DFT results

amorphous GaZnO_x (Ga/Zn = 1/2), O atom (bonded to 1 Ga and 3 Zn; 3.29 Å from the defect) at an O vacancy (charge 0; the missing O was bonded to 1 Ga and 3 Zn; nearest metals Zn at 1.4 Å, Ga at 1.7 Å, Zn at 2.5 Å, Zn at 2.7 Å and Zn at 2.8 Å); LAK on r2SCAN geometries (remark: such values missed their lab check; a learned potential made the glass; the sign means little, as η is near 1); NQCC C_Q for ¹⁷O -2.33 MHz